Calculated properties

crystal & symmetry & case & functional & remark & result \\
\hline
trigonal MgLaNi2Ga2 (11-20) & P-3m1 & 8.4 Å film & PBEsol & - & specific surface energy 1.36 J/m^2 \\
monoclinic Sc6WSi7 & C2 & middle pair & PBEsol & doubtful: the average over energy may be far from the value at the Fermi level itself, and can even change the other way & electronic DOS in a window of about ±0.4 eV centered on the Fermi energy 0.517 states/eV per atom \\
Rb2SbF5 & Cmcm & (001) surface, 16.9 Å film & r2SCAN & - & specific surface energy 0.29 J/m^2 \\
GdNbO4 & C2/c & Te substituting for Nb, 1 in 4 & r2SCAN & - & substitutional energy 7.76 eV \\